First-principles data

Be on B's site in h-BN (P63/mmc) (net spin 1 μB at charge 0 and 0 μB at charge -1) was studied in DFT-HSE06, where its mass-weighted displacement ΔQ between charge states 0 and -1 equals 0.35 amu^½ Å and its maximum ionic displacement between the 0 and -1 charge states equals 0.05 Å.

Within LAK on r2SCAN geometries, an O atom (neighbours Ga at 1.87 Å (which has 4 O), Zn at 1.89 Å (4 O), In at 2.15 Å (6 O), In at 2.20 Å (6 O); 3.97 Å from the defect) at an O vacancy (charge 0; the missing O was bonded to 1 In and 2 Ga; nearest metals In at 1.3 Å, Ga at 1.8 Å, Ga at 2.4 Å, In at 3.3 Å and Zn at 3.5 Å) in a-InGaZnO (In:Ga:Zn = 2:3:1) (remark: such values missed their lab check; a learned potential made the glass; the sign means little, as η is near 1) is found to have a nuclear quadrupole coupling constant C_Q of ¹⁷O of 1.04 MHz and a quadrupolar asymmetry of 0.87.